[DFT (PBEsol)] HfSiC2 (P3m1, No. 156), (0001) biaxial strain, ε = -1.6%: K_0 = 182 GPa